clean Ru(0001), Ru atom (in C8H10O2Ru; bonded to 6 C, and to 2 Ru of the surface) of the adsorbed product of the step Ru(dmbd)(CO)3 → Ru(dmbd)(CO)2* + CO* (dmbd = 2,3-dimethylbutadiene), at a coverage of 0.99/nm² by RPBE ΔSCF on r²SCAN+rVV10 geometries (remark: its lab check passed, but had no case like this; the product may have lower forms; less sure for a transition metal in a compound) → Ru 3d5/2 BE (vs. E_F, one-point calibration to experiment) 280.08 eV, Ru 3d5/2 CLS relative to the substrate component 0.09 eV
bare RuAl (110) substrate, surface Ru atom (bonded to 6 Al and 4 Ru, and to Br of the adsorbate; 0.1 Å above the adsorbate-free surface's top heavy atom; one of 2 alike) beside adsorbed atomic Br, at a coverage of 1.00/nm² by RPBE ΔSCF on r²SCAN+rVV10 geometries (remark: its lab check passed, but had no case like this; its calibration, in a metal, may not carry over) → Ru 3d5/2 BE (vs. E_F, one-point calibration to experiment) 278.76 eV